Compound  Space group  System  Functional  Remark  ¹¹⁵In isotropic hyperfine constant [MHz]  Anisotropic ¹¹⁵In hyperfine interaction constant b (A∥ = a + 2b) [MHz]
monoclinic hafnia  #14  In–Zr complex (InHf–ZrHf), charge 0, spin 1/2, about C1 symmetry, nucleus: In with 7 O at 2.09 to 2.49 Å, part of the defect, 2.49 Å from the atom with the most spin  PBEsol on HSE06 geometries  the isotropic part lacks core polarization  -73.5  2.61
rutile SnO2  P42/mnm  In on Sn's site, charge 0, spin 1/2, about Cs symmetry, nucleus: In with 6 O at 2.09 to 2.29 Å, part of the defect, 2.29 Å from the atom with the most spin  DD-PBE0 on HSE06 geometries  the isotropic part lacks core polarization  -42.1  -1.57
bixbyite In2O3  Ia-3  Mo on In's site next to Si on In's site, charge +2, spin 1, on the In site with 6 O at a mean 2.19 Å and the In site with 6 O at a mean 2.19 Å, about C1 symmetry, nucleus: In with 6 O at 2.15 to 2.37 Å, 3.3 Å from the atom with the most spin  HSE06 hybrid DFT  the isotropic part lacks core polarization  156  1.73